monoclinic Cd₂Ge₂Sb₃P (C2) | the RPA on a reaction (on r²SCAN's orbitals) | energy to release solid cadmium in the random phase approximation: -0.21 eV per Cd atom